First-principles data

Experimentally, CdTe (cubic, F-43m) has a bulk modulus of 42.4 GPa (298 K). When wurtzite CdTe is calculated with r2SCAN, the K0 is 41 GPa.
When trigonal PtTe2 (No. 164) is calculated with vdW-DF-C09, the K0 is 61 GPa.